r2SCAN+rVV10 run on Ba2Te2Se5 (Imma) finished: average Bader charge of Ba = 1.52 e, average Bader charge of Te = 0.55 e, average Bader charge of Se = -0.82 e
DFT-r2SCAN run on La3Mg3Ir2In (P-62m) finished: average Bader charge of La = 1.31 e, average Bader charge of Mg = 1.37 e, average Bader charge of Ir = -2.61 e, average Bader charge of In = -2.81 e
DFT-r2SCAN run on Sr2IF3 (C2/m) finished: electron density-of-states effective mass = 0.70 m0, N_c at 300 K = 1.5e+19 cm⁻³, energy separation to the next conduction band = 0.51 eV, hole effective mass m_h* = 1.2 m0, valence band DOS mass = 3.7 m0, valence band effective density of states N_v at 300 K = 1.8e+20 cm⁻³
DFT-r2SCAN run on La2Fe3Co (R-3m) finished: spectral width of the hyperbolic regime = 0.00 eV, ⟨ε_2^inter⟩ (800–2500 nm) = 44
DFT-r2SCAN run on Cu5Ag (P4/mmm) finished: rigidity modulus = 44.2 GPa, Young's modulus = 121 GPa, ν = 0.36, density = 9.46 g cm⁻³, bulk modulus = 148 GPa, universal elastic anisotropy (A_U) = 3.0
DFT-HSE06 run on Er2Cu(SO4)2(TeO3)2 (P-1) (remark: 4f levels left out) finished: calculated bandgap energy = 4.34 eV
DFT-HSE06 run on Fe2Pd9Sn (P4/mmm) finished: calculated bandgap energy = 0.00 eV
r2SCAN shifted to the HSE06 gap + SOC run on BaMgBiH (P3m1) finished: calculated absorption onset energy minus bandgap = 0.26 eV, direct-transition absorption onset at α = 10 × 10⁴ cm⁻¹ = 2.20 eV, direct optical absorption coefficient α at λ = 589 nm = 8.8 per μm, ideal solar conversion efficiency of a 0.5 micron thick PV cell without phonon-assisted absorption = 21.2 %
r2SCAN+rVV10 run on TlPuSiS4 (P-1) finished: net magnetic moment μ = 0.71 Bohr magnetons per atom
DFT-r2SCAN run on WFeSi (F-43m) finished: E_f = -0.16 eV/atom
DFT-r2SCAN run on Ti4MnPd (P4/mmm) finished: spectral width of the hyperbolic regime = 0.00 eV, ⟨ε_2^inter⟩ (800–2500 nm) = 46
r2SCAN shifted to the HSE06 gap run on YbAl2S4 (ytterbium thioaluminate) (Cccm) finished: static index of refraction (electronic only) = 2.11, electronic contribution to the dielectric constant = 4.47, RI at 589 nm = 2.18, long-wavelength refractive-index anisotropy = 0.036, Δn(589 nm) = 0.035, constringence = 23
DFT-r2SCAN run on ordered SrPtGa0.5Al0.5 (Ibam) finished: Im ε_inter at ħω = 0.5 eV = 31, Im ε_inter at ħω = 0.75 eV = 23, Im ε_inter at ħω = 1 eV = 21, Im ε_inter at ħω = 1.25 eV = 18, Im ε_inter at ħω = 1.5 eV = 13, Im ε_inter at ħω = 2 eV = 9.8
r2SCAN+U run on Li3MnO4 (Pmn21) finished: avg. spin mag. moment per Mn (own + induced) = 2 Bohr magnetons
r2SCAN+rVV10 run on ZnInCl3 (P1) finished: m_h at 19° to the (001) plane normal = 1.9 m0, hole mass along an axis tilted 25° from [1−10] = 3.2 m0, hole mass along an axis tilted 20° from [110] = 6.6 m0
r2SCAN+rVV10 run on La2C (R-3m) finished: Im ε_inter at ħω = 3 eV = 11, Im ε_inter at ħω = 5 eV = 4.0
r2SCAN+U run on Ca2MnRhO6 (P21/m) finished: DOS at the Fermi level = 0.35 per eV per atom
DFT-r2SCAN run on Ag2V3SeS6 (Amm2) finished: V/N = 17.7 Å³ per atom
DFT-r2SCAN run on Zr6RuIr5 (P2/m) finished: Im ε_inter at ħω = 3 eV = 15, Im ε_inter at ħω = 5 eV = 13
r2SCAN+rVV10 shifted to the HSE06 gap run on Mn2Ga2S5 (P-3m1) finished: calculated absorption onset energy minus bandgap = 0.69 eV, direct-transition absorption onset at α = 10 × 10⁴ cm⁻¹ = 3.14 eV, direct optical absorption coefficient α at λ = 589 nm = 0.24 per μm, ideal solar conversion efficiency of a 0.5 micron thick PV cell without phonon-assisted absorption = 11.9 %
DFT-r2SCAN run on Rh2AgZn9 (P4/mmm) (remark: metallic, and in good metals electrons carry most of the heat) finished: B/G = 2.77, longitudinal sound velocity v_L = 4.63 km s⁻¹, transverse sound velocity = 2.29 km s⁻¹, mean sound velocity v_m = 2.57 km s⁻¹, Debye temperature = 318 K, minimum lattice thermal conductivity κ_min = 0.89 W m⁻¹ K⁻¹
DFT-r2SCAN run on Y3Ni2RhIn3 (P-62m) finished: n(In 5s) per atom summed over filled states = 1.1, indium 5s band centre (filled states only, Fermi level at zero) = -5.97 eV, n(In 5p) per atom summed over filled states = 2.3, indium 5p band centre (filled states only, Fermi level at zero) = -2.43 eV
DFT-r2SCAN run on TiTa3N4 (Pm-3m) finished: n(Ti 3d) per atom summed over filled states = 2.6, titanium 3d band centre (filled states only, Fermi level at zero) = -3.61 eV, n(Ta 5d) per atom summed over filled states = 3.3, tantalum 5d band centre (filled states only, Fermi level at zero) = -4.97 eV, n(N 2p) per atom summed over filled states = 4.2, nitrogen 2p band centre (filled states only, Fermi level at zero) = -6.75 eV
r2SCAN+U run on Ce4CI2Br3 (C2/m) (remark: One compound that might be among its lowest competing phases, Ce10C4I15 (structure by analogy, space group P-1, with 29 atoms in its primitive cell), went uncalculated, so the energy above the hull may be too low) finished: E above hull = 2 meV/atom
r2SCAN+U run on MnTi2O5 (C2/c) finished: E_f = -2.98 eV/atom
DFT-r2SCAN run on ScMg2Sn2 (Cmcm) finished: n(Sc 3d) per atom summed over filled states = 2.0, scandium 3d band centre (filled states only, Fermi level at zero) = -1.54 eV, n(Sn 5s) per atom summed over filled states = 1.6, tin 5s band centre (filled states only, Fermi level at zero) = -7.24 eV, n(Sn 5p) per atom summed over filled states = 3.1, tin 5p band centre (filled states only, Fermi level at zero) = -2.70 eV
DFT-r2SCAN run on Ce2Si7 (Cmmm) finished: ρλ figure of merit along the worst transport axis = 15.7 ×10⁻¹⁶ Ω m²
DFT-r2SCAN run on Na4Li5(BO3)3 (C2/c) finished: Bader volume averaged over Na sites = 8.5 Å³, Bader volume averaged over Li sites = 2.9 Å³, Bader volume averaged over B sites = 1.6 Å³, Bader volume averaged over O sites = 17.3 Å³
DFT-r2SCAN run on CrZnAl2 (I-4m2) finished: Cr 3d partial density of states at the Fermi level per eV per Cr atom = 0.78, Zn 3d partial density of states at the Fermi level per eV per Zn atom = 0.018, Al 3p partial density of states at the Fermi level per eV per Al atom = 0.26
DFT-r2SCAN run on Hf2Cr3Si (P63/mmc) finished: optical dielectric constant (real part, 633 nm) = 0.28, imaginary part of the relative permittivity at 633 nm = 29
DFT-HSE06 run on Rb2CaThSe4 (P2/m) finished: calculated direct band gap = 2.77 eV, calculated SOC-corrected band gap = 2.66 eV, calculated SOC-corrected minimum direct gap = 2.66 eV
DFT-r2SCAN run on NiRh2Ir (I4/mmm) finished: d(log moment)/d(log volume) = 4.62, bulk modulus = 281 GPa